Y2Pt4Al3Ge (P-4m2) by r²SCAN -> near-Fermi-level density of states (DOS, window half-width ≈ 0.4 eV) 0.414 states/eV per atom
PtTi3 (Pm-3n) by HISS -> near-Fermi-level density of states (DOS, window half-width ≈ 0.4 eV) 0.814 states/eV per atom
Ru2TaTi (Cmmm), vanadium-for-Ti substitution (site 2 of 2), 1 of 6 replaced by GGA-PBEsol -> near-Fermi-level density of states (DOS, window half-width ≈ 0.4 eV) 0.846 states/eV per atom
Ti7VSi8 (Pmmm) by DFT-LDA -> near-Fermi-level density of states (DOS, window half-width ≈ 0.4 eV) 0.637 states/eV per atom
Ag6Pt5 (Cm) by HSE -> near-Fermi-level density of states (DOS, window half-width ≈ 0.4 eV) 0.354 states/eV per atom
Sn3Y2Sb (I41/amd), Ge-for-Sn substitution (Ge(Sn)) (12-fold site), 1 of 12 replaced by DFT-LDA -> near-Fermi-level density of states (DOS, window half-width ≈ 0.4 eV) 0.370 states/eV per atom
CoTi2Ge (Pmc21) by MS-B86bl -> near-Fermi-level density of states (DOS, window half-width ≈ 0.4 eV) 0.838 states/eV per atom
Y2IrAuC (P4/mmm) by MGGAC -> near-Fermi-level density of states (DOS, window half-width ≈ 0.4 eV) 0.342 states/eV per atom
SnAl2Sr3Ge (Imm2), neutral vacant Ge site (Va(Ge)), 35-site supercell by r²SCAN -> near-Fermi-level density of states (DOS, window half-width ≈ 0.4 eV) 0.356 states/eV per atom
Mo2C (P-31m) by DFT-LDA -> near-Fermi-level density of states (DOS, window half-width ≈ 0.4 eV) 0.697 states/eV per atom
Cu5Co3 (R-3m), Pd-for-Cu substitution (Pd(Cu)) (next to 6 Co and 6 Cu), 20% Pd-doped by v2-sregTM -> near-Fermi-level density of states (DOS, window half-width ≈ 0.4 eV) 0.687 states/eV per atom, degree of spin polarisation around EF -53.52 %, net magnetic moment of the simulation cell (spin only) 5.487 Bohr magnetons, largest single-site spin moment (m_max) 1.829 Bohr magnetons
Zn12Y (C2/m) by r²SCAN+SOC -> near-Fermi-level density of states (DOS, window half-width ≈ 0.4 eV) 0.202 states/eV per atom
Ag4LaMg8 (I4/mmm), Pb-for-Ag substitution (Pb(Ag)), 6.25% Pb-doped by r²SCAN -> near-Fermi-level density of states (DOS, window half-width ≈ 0.4 eV) 0.481 states/eV per atom
IrBa8O2 (P-1), neutral vacant Ba site (Va(Ba)) (11-fold site), 33-site supercell by GGA-PBEsol -> near-Fermi-level density of states (DOS, window half-width ≈ 0.4 eV) 0.906 states/eV per atom
Ir5Mo4Mg (P4/mmm) by r²SCAN (remark: doubtful) -> near-Fermi-level density of states (DOS, window half-width ≈ 0.4 eV) 0.610 states/eV per atom
Ru6TaTi (P4/mmm), neutral Ru-on-Ta antisite (Ru(Ta)), 32-site supercell by r²SCAN+SOC -> near-Fermi-level density of states (DOS, window half-width ≈ 0.4 eV) 1.084 states/eV per atom